DFT results

r²SCAN-D4//ωB97X-D3(BJ) (ωB97X-V for some structures) run on gas-phase reaction WF6 + HCOOH → W(HCOO)F5 + HF (remark: the same calculation in ωB97M-V missed its lab check on activation energies) finished: activation enthalpy at 298 K relative to the separated reactants on the singlet surface = 53.0 kJ mol⁻¹
r²SCAN+rVV10//PBE0-D3(BJ) run on gas-phase reaction W(CH3)6 → W(CH2)(CH3)4 + CH4 (remark: the same calculation in ωB97M-V missed its lab check on main-group barriers) finished: Eyring activation enthalpy at 298 K (single step) = 132.2 kJ mol⁻¹
PW6B95-D3(BJ)//ωB97X-D3(BJ) run on gas-phase reaction between Al(CH3)3 and OH yielding Al(CH2)(CH3)2 and H2O by abstraction (remark: the same calculation in ωB97M-V missed its lab check on activation energies; the saddle lies below the separated products) finished: Δ‡H at 298 K (doublet PES, referenced to separated reactants) = -104.1 kJ mol⁻¹
ωB97M-V//ωB97X-D3(BJ) run on gas-phase reaction Hf(CH3)2Cp2 + cyclo[OSiH2OSiH2OSiH2] → Hf(OSiH2OSiH2OSiH2(cyclo[CHCHCHCHCH]))(CH3)2Cp, second reactant: a molecular model of a siloxane ring of three Si; surface modeled: silica (remark: not checked against measurements; another of the model's groups binds in the highest saddle, which may lie too low) finished: activation enthalpy at 298 K relative to the separated reactants on the singlet surface = 158.6 kJ mol⁻¹
r²SCAN-D4//PBE0-D3(BJ) run on gas-phase reaction Ga(OtBu)3 + H2S → Ga(OtBu)2(SH) + tBuOH (remark: not checked against measurements; the saddle lies below the separated products; the reactants first form a complex; the barrier from the reactants' complex may be much higher) finished: ΔH^‡ at 298 K for one step, referenced to isolated reactants = -35.2 kJ mol⁻¹
r²SCAN-D4//ωB97X-D3(BJ) run on gas-phase reaction HfCpCl3 + SiH(NH2)3 → HfHCl3 + Si(NH2)3(cyclo[CHCHCHCHCH]), second reactant: a molecular model of a hydride on nitride; surface modeled: silicon nitride (remark: not checked against measurements; the saddle lies below the separated products; another of the model's groups binds in the highest saddle, which may lie too low) finished: activation enthalpy at 298 K relative to the separated reactants on the singlet surface = 114.2 kJ mol⁻¹
ωB97M-V//PBE0-D3(BJ) run on gas-phase reaction Pt(dmap)2 + H2O → Pt(OH)(dmap) + Hdmap, dmap: 1-dimethylamino-2-propoxo (remark: not checked against measurements; the saddle lies below the separated products; the barrier from the reactants' complex may be much higher) finished: ΔH^‡ at 298 K for one step, referenced to isolated reactants = 88.6 kJ mol⁻¹, ΔG‡ (298 K, 1 bar), one step, relative to separated reactants = 134 kJ mol⁻¹, ΔG‡ (500 K, 1 bar), one step, relative to separated reactants = 164 kJ mol⁻¹, ΔG‡ (700 K, 1 bar), one step, relative to separated reactants = 195 kJ mol⁻¹
CCSD(T)//ωB97X-D3(BJ) run on the gas-phase silylation SiH2Cl2 + Si2Cl6 → SiHCl2SiCl3 + SiHCl3 (remark: not checked against measurements) finished: activation enthalpy at 298 K relative to the separated reactants on the singlet surface = 286.0 kJ mol⁻¹
ωB97M(2)//PBE0-D3(BJ) run on gas-phase reaction MoCl4(PMe3)2 + H2 → MoHCl3(PMe3)2 + HCl (remark: not checked against measurements; oxidative addition wasn't searched) finished: ΔH^‡ at 298 K for one step, referenced to isolated reactants = 105.1 kJ mol⁻¹
ωB97M(2)//PBE0-D3(BJ) run on gas-phase reaction Ge(NEt2)4 + H2O → Ge(NEt2)3(OH) + HNEt2 (remark: not checked against measurements; the barrier from the reactants' complex may be much higher) finished: ΔH^‡ at 298 K for one step, referenced to isolated reactants = 76.3 kJ mol⁻¹
ωB97M(2)//PBE0-D3(BJ) run on gas-phase reaction Al(NEt2)3 + NH3 → Al(NH2)(NEt2)2 + HNEt2 (remark: not checked against measurements; the saddle lies below the separated products; the reactants first form a complex; the barrier from the reactants' complex may be much higher) finished: ΔH^‡ at 298 K for one step, referenced to isolated reactants = -27.0 kJ mol⁻¹
ωB97M(2)//PBE0-D3(BJ) run on gas-phase reaction AlH2(MeCp) → AlH3 + cyclo[C(CH2)CHCHCHCH] (remark: the same calculation in ωB97M-V missed its lab check on main-group barriers; the saddle lies below the separated products; a bond opens before this saddle, over an unknown barrier) finished: Eyring activation enthalpy at 298 K (single step) = 197.2 kJ mol⁻¹
r²SCAN-D4//ωB97X-D3(BJ) run on the gas-phase ligand exchange IrF6 + Al(CH3)2Cl → IrClF5 + Al(CH3)2F (remark: not checked against measurements; strong spin-orbit coupling is left out) finished: 298 K activation enthalpy along the spin-quartet route from the free reactants = -40.0 kJ mol⁻¹
r²SCAN-D4//PBE0-D3(BJ) run on the gas-phase reaction Co(MeCp)(chd) + H2 → CoH(chd) + MeCpH, chd: 1,3-cyclohexadiene (remark: not checked against measurements; the saddle lies below the separated products; the products need a change of spin; oxidative addition wasn't searched) finished: ΔH^‡ at 298 K for one step, referenced to isolated reactants = 182.6 kJ mol⁻¹
PBE0-D3(BJ) run on gas-phase reaction BMe2(NEtMe) → BMe2(NHMe) + C2H4 (remark: not checked against measurements) finished: one-step enthalpy of the transition state relative to the reactants at 298 K = 336.7 kJ mol⁻¹, ΔS‡ (298 K, 1 bar), one step = -2 J/(mol K)
PBE0-D3(BJ) run on the gas-phase reaction Sn(OMe)4 → SnH(OMe)3 + HCHO (remark: not checked against measurements) finished: one-step enthalpy of the transition state relative to the reactants at 298 K = 199.0 kJ mol⁻¹, ΔS‡ (298 K, 1 bar), one step = -15 J/(mol K)
PBE0-D3(BJ) run on gas-phase reaction GeH3(NiPr2) → GeH2 + HNiPr2 (remark: not checked against measurements) finished: one-step enthalpy of the transition state relative to the reactants at 298 K = 200.7 kJ mol⁻¹, ΔS‡ (298 K, 1 bar), one step = -4 J/(mol K)
ωB97M(2)//PBE0-D3(BJ) run on gas-phase reaction Ge(OMe)4 + HF → GeF(OMe)3 + MeOH (remark: not checked against measurements; the barrier from the reactants' complex may be much higher) finished: ΔH^‡ at 298 K for one step, referenced to isolated reactants = 23.6 kJ mol⁻¹
PBE0-D3(BJ)//ωB97X-D3(BJ) run on gas-phase oxygen atom transfer reaction MoOCl4 + CO → MoCl4 + CO2 (remark: the same calculation in ωB97M-V missed its lab check on activation energies; a far lower saddle may exist) finished: activation enthalpy at 298 K relative to the separated reactants on the singlet surface = 127.0 kJ mol⁻¹
ωB97M-V//PBE0-D3(BJ) run on the gas-phase reaction Al(NEt2)3 + H2O → Al(NEt2)2(OH) + HNEt2 (remark: not checked against measurements; the saddle lies below the separated products; the reactants first form a complex; the barrier from the reactants' complex may be much higher) finished: ΔH^‡ at 298 K for one step, referenced to isolated reactants = -58.2 kJ mol⁻¹, ΔG‡ (298 K, 1 bar), one step, relative to separated reactants = -8 kJ mol⁻¹, ΔG‡ (500 K, 1 bar), one step, relative to separated reactants = 26 kJ mol⁻¹, ΔG‡ (700 K, 1 bar), one step, relative to separated reactants = 60 kJ mol⁻¹
ωB97M-V//PBE0-D3(BJ) run on gas-phase reaction SiI3N(C(CH3)(NCH3))(CH3) → CH3NC(CH3)NCH2 + SiHI3 (remark: this method missed its lab check on main-group barriers) finished: Eyring activation enthalpy at 298 K (single step) = 242.4 kJ mol⁻¹
r²SCAN-D4//PBE0-D3(BJ) run on gas-phase reaction SnCl3(NHEt) → SnHCl3 + HN=CHMe (remark: not checked against measurements) finished: one-step enthalpy of the transition state relative to the reactants at 298 K = 204.4 kJ mol⁻¹
r²SCAN-D4//PBE0-D3(BJ) run on the gas-phase reaction SiEt4 + NH3 → SiEt3(NH2) + C2H6 (remark: not checked against measurements; the barrier from the reactants' complex may be much higher) finished: ΔH^‡ at 298 K for one step, referenced to isolated reactants = 210.9 kJ mol⁻¹
CCSD(T)//ωB97X-D3(BJ) run on vapor-phase abstraction reaction of NbCl5 with hydrogen atoms producing NbCl4 and HCl (remark: the same calculation in ωB97M-V missed its lab check on activation energies; its basis overbinds saddles with such heavy atoms, so the barrier is probably too low) finished: Δ‡H at 298 K (doublet PES, referenced to separated reactants) = 14.1 kJ mol⁻¹